{"compound": "Cu", "space_group": "Fm-3m", "system": "cleavage through a sheet of Rh on Cu sites in the (111) plane, 4.52 Rh per nm² or 1 per 4 primitive cells of the plane, neutral cell, cut between atomic planes 2.06 Å apart", "method": "r2SCAN+rVV10 on r2SCAN geometries", "remark": "not checked against measurements", "change in work of separation per Rh solute atom vs. the undoped crystal, without surface relaxation [eV]": 0.20, "ideal cleavage strength (rigid separation, estimated at the opening where the r2SCAN stress peaks) [GPa]": 25.8, "peak traction change Δσ_max/σ_max,0 relative to the pure crystal (estimated at the r²SCAN peak opening) [%]": 7.4}